First-principles data

Sc5TiIn2 [Amm2] was studied in r2SCAN, where its volume equals 22.4 Å³ per atom. Cs3Dy2YTe6 [C2/m] was studied in r2SCAN+rVV10, where its volume equals 38.7 Å³ per atom. Within r2SCAN+rVV10, C26H22Br2N2O2 [P-1] is found to have a volume of 9.9 Å³ per atom. Within r2SCAN+U, Sr3FeRhO7 [I4mm] is found to have a volume of 12.8 Å³ per atom. Within r2SCAN, Ti3Ir2Si3 [Cmcm] is found to have a volume of 14.8 Å³ per atom. Within r2SCAN+U, LiNpO2(PO4) [P-1] is found to have a volume of 13.3 Å³ per atom. Within r2SCAN, CrSn3(PO4)6 [R3] is found to have a volume of 13.3 Å³ per atom. Within r2SCAN, La3Co4Ni2 [C2/m] is found to have a volume of 19.6 Å³ per atom. CaThCl6 [R-3] was studied in r2SCAN+rVV10, where its volume equals 29.3 Å³ per atom. Within r2SCAN, Rh2PtGa3 [P-3m1] is found to have a volume of 14.0 Å³ per atom. Within r2SCAN, MgPdPt4As [P4/mmm] is found to have a volume of 15.8 Å³ per atom. Within r2SCAN, Zr12TiAl3 [P4/mmm] is found to have a volume of 21.3 Å³ per atom. CuMg(SeO3)2 [C2/m] was studied in r2SCAN, where its volume equals 13.6 Å³ per atom. C10H12AgAsF6N4 [C2/c] was studied in r2SCAN+rVV10, where its volume equals 9.9 Å³ per atom. RhVSe4 [P-1] was studied in r2SCAN+rVV10, where its volume equals 20.2 Å³ per atom. Within r2SCAN, Sc4RuPd3 [P4/mmm] is found to have a volume of 17.4 Å³ per atom. Within r2SCAN, Th6BS5 [C2/m] is found to have a volume of 23.4 Å³ per atom. Within r2SCAN+rVV10, K2SrNpTe4 [P2/m] is found to have a volume of 37.5 Å³ per atom. CaZr(AsO4)2 [I-4m2] was studied in r2SCAN, where its volume equals 12.4 Å³ per atom. Within r2SCAN, BaRuSn3 [I4mm] is found to have a volume of 26.9 Å³ per atom. Within r2SCAN, LaYSb2O8 [I-4] is found to have a volume of 13.5 Å³ per atom. ZrMn4Al [F-43m] was studied in r2SCAN, where its volume equals 14.8 Å³ per atom. LiTl2LuBr6 [P2_1/c] was studied in r2SCAN+rVV10, where its volume equals 29.8 Å³ per atom. Within r2SCAN+rVV10, ZnPuCl6 [P-31m] is found to have a volume of 27.0 Å³ per atom.